Computed values

1. rhombohedral Lu₄ScGaAl₂O₁₂ (R3, No. 146): DFT-PBEsol (remark: doubtful: the cell and its end members may not have kept one structure) mixing enthalpy with respect to R3 Lu₂GaAlO₆ and R3 Lu₂ScAlO₆ 2.015 meV atom⁻¹